DFT results

Q: What does transition-state theory on r2SCAN+rVV10 give for the reaction Mo(MeCp)(CO)2(NO) → Mo(MeCp)(CO)(NO)* + CO (Mo(MeCp)(CO)2(NO) = dicarbonyl(methylcyclopentadienyl)(nitrosyl)molybdenum) on SiOCH model surface of methylated a-SiO2 (2.8 Si-CH3/nm², 1.4 OH/nm²) (surface cell area 1.45 nm², p = 10 Pa) (remark: this method missed its lab check on sticking probabilities; from a constrained structure, not a true saddle; one patch of a glass that a learned potential made; the slab may have a lower form; with estimated vibrations)?
A: The log10 of the net rate per site in s⁻¹, ignoring competing reactions (150 °C) is -14.1, the log10 of the net rate per site in s⁻¹, ignoring competing reactions (250 °C) is -11.7, the log10 of the net rate per site in s⁻¹, ignoring competing reactions (350 °C) is -10.2 and the log10 of the net rate per site in s⁻¹, ignoring competing reactions (450 °C) is -9.0.